| formula | method | remark | result |
|---|---|---|---|
| homogeneous gas reaction in which MoBr4 oxidatively adds CH4 to afford MoH(CH3)Br4 | PW6B95-D3(BJ)//ωB97X-D3(BJ) | the same calculation in ωB97M-V missed its lab check on activation energies | activation enthalpy at 298 K (from separated reactants, singlet path) 208.3 kJ/mol |
| protolytic elimination of HCl from W(NH2)Cl5 + NH3 to form W(NH2)2Cl4 in the gas phase | PBE0-D3(BJ)//ωB97X-D3(BJ) | the same calculation in ωB97M-V missed its lab check on activation energies | activation enthalpy at 298 K (from separated reactants, singlet path) 24.8 kJ/mol |
| protolytic elimination of H2 from RhH(PF3)4 + HCl to form RhCl(PF3)4 in the gas phase | ωB97M-V//ωB97X-D3(BJ) | this method missed its lab check on activation energies | activation enthalpy at 298 K (from separated reactants, singlet path) 146.3 kJ/mol |
| the gas-phase abstraction Nb(CH3O)5 + NH2 → Nb(CH3O)4(HCHO) + NH3 | PBE0-D3(BJ)//ωB97X-D3(BJ) | the same calculation in ωB97M-V missed its lab check on activation energies | activation enthalpy at 298 K (from separated reactants, doublet path) -32.0 kJ/mol |
| addition reaction OsO4 + H2S → OsO3(OH)(SH) in the gas phase | r2SCAN-D4//ωB97X-D3(BJ) | not checked against measurements | activation enthalpy at 298 K (from separated reactants, singlet path) 91.4 kJ/mol |
| gas-phase protolysis Mo((CH3)3CN)2(N(CH3)2)2 + H2O2 → Mo((CH3)3CN)2(N(CH3)2)(OOH) + HN(CH3)2 | PBE0-D3(BJ)//ωB97X-D3(BJ) | the same calculation in ωB97M-V missed its lab check on activation energies | activation enthalpy at 298 K (from separated reactants, singlet path) -13.4 kJ/mol |
| protolytic elimination of HN(CH3)2 from SiH3N(CH3)2 + (CH3)2NNH2 to form SiH3NHN(CH3)2 in the gas phase | r2SCAN-D4//ωB97X-D3(BJ) | the same calculation in ωB97M-V missed its lab check on activation energies | activation enthalpy at 298 K (from separated reactants, singlet path) 77.4 kJ/mol |
| addition reaction WOCl4 + HCOOH → W(HCOO)(OH)Cl4 in the gas phase | PBE0-D3(BJ)//ωB97X-D3(BJ) | not checked against measurements | activation enthalpy at 298 K (from separated reactants, singlet path) 44.2 kJ/mol |